Simulation summary

At the ωB97M-V//ωB97X-D3(BJ) level, gaseous SiCpF (name: (cyclopentadienyl)fluorosilicon) (remark: not checked against measurements) shows a first vertical ionization energy of 9.10 eV and an IP_ad of 8.30 eV.